Computed values

| Formula | Space group | System | Theory | Remark | Cohesive energy (E_c) [eV per atom] | lab value |
|---|---|---|---|---|---|---|
| triclinic tungsten oxytetrafluoride | P-1, No. 2 | - | r2SCAN | - | 5.13 | - |
| tetragonal EuIr2Si2 | I4/mmm, No. 139 | - | r2SCAN+rVV10 | - | 6.50 | - |
| Cs2Hg3S4 | Ibam | - | r2SCAN | - | 2.34 | - |
| monoclinic AsSe2Tl | P2_1/c, No. 14 | - | r2SCAN+rVV10 | - | 2.99 | - |
| Cs2ZnGe3S8 | P21/c | - | r2SCAN | it relaxed far from the starting structure | 3.58 | - |
| trigonal Se | P3221 | - | r2SCAN+rVV10 | - | 2.70 | cohesive energy = 227.07 kJ/mol (enthalpy of atomisation) |
| 3R-CuLaO2 | - | - | r2SCAN | - | 5.87 | - |
| tetragonal As2Na2OTi2 | I4/mmm, No. 139 | - | r2SCAN+rVV10 | - | 4.46 | - |
| B2 AuY | - | on the r2SCAN structure | RPA | - | 4.63 | - |
| monoclinic hexavanadium tridecaoxide | C2/m, No. 12 | - | r2SCAN | - | 6.01 | - |
| cubic Rh3Th | Pm-3m, No. 221 | - | r2SCAN | - | 6.30 | - |
| TlBiS2 | R-3m | - | r2SCAN | - | 3.06 | - |
| orthorhombic B3NO10Pb3 | Pnma, No. 62 | - | r2SCAN+rVV10 | - | 5.39 | - |
| orthorhombic potassium thioantimonate | Cmc2_1, No. 36 | - | r2SCAN | - | 3.19 | - |
| orthorhombic B3Ba5FO9 | Pnma, No. 62 | - | r2SCAN | - | 6.21 | - |
| orthorhombic CsLu7S11 | Cmce, No. 64 | - | r2SCAN | - | 5.64 | - |
| Tl2BiP2S7 | C2/c | - | r2SCAN | - | 3.28 | - |
| zircon-type lutetium phosphate | - | - | r2SCAN+rVV10 | - | 6.57 | - |
| KV4O10 | Cmcm | - | r2SCAN | - | 5.75 | - |
| forsterite (magnesium orthosilicate) | - | - | r2SCAN+rVV10 | - | 5.96 | - |
| monoclinic antimony telluroiodide | C2/m, No. 12 | - | r2SCAN+rVV10 | - | 2.51 | - |
| zinc selenide | - | on the r2SCAN structure | AFQMC | - | 2.88 | cohesive energy = 119.2 kcal/mol (atomization energy per formula unit) |
| Nb3Au | Pm-3n | - | r2SCAN | - | 5.81 | - |
| MgAl2O4 spinel | Fd-3m | - | r2SCAN | - | 6.15 | cohesive energy = 6.101 eV per atom |
| tetragonal spinel LiZnNbO4 | P4322 | - | r2SCAN+rVV10 | - | 5.57 | - |
| orthorhombic silicon disulfide | Ibam, No. 72 | - | r2SCAN | - | 4.27 | cohesive energy = 4.21 eV per atom (heats of formation) |
| rock-salt rubidium chloride | - | - | r2SCAN+rVV10 | - | 3.35 | cohesive energy = 3.17 eV per atom (NaCl structure) |
| tetragonal tungsten oxytetrachloride | I4, No. 79 | on the r2SCAN+rVV10 structure | diffusion Monte Carlo | - | 3.90 | - |
| orthorhombic Cu2RbS4V | Ama2, No. 40 | - | r2SCAN | - | 4.11 | - |
| kagome-staircase nickel orthovanadate | - | - | r2SCAN+rVV10 | - | 5.65 | - |
| FeB-type PtY | Pnma, No. 62 | on the r2SCAN structure | RPA | - | 6.24 | - |
| orthorhombic Cs2HgSe2 | Pbam, No. 55 | - | r2SCAN+rVV10 | - | 2.59 | - |